First-principles data

DFT (PBEsol) run on Na2SnMoO6 (R-3) finished: formation energy = -1.92 eV per atom